DFT results

* acetic acid adsorbed on bare Si(111), with adatoms and rest atoms (2×2), coverage 0.65 per nm², reacted: 1 of its O on 1 Si, 1 of its C on 1 Si, inserted into a surface bond, and in the surface 1 Si-Si bond opened: ωB97M-V//r²SCAN+rVV10 (remark: the same calculation in r2SCAN+rVV10 missed its lab check; other products may be lower) reactive adsorption energy from the gas (negative if exothermic) -1.65 eV